Within r2SCAN, the (10-11) surface of Ca2Y3Ge3 (P63/mcm) is found to have a surface energy of 1.05 J/m2.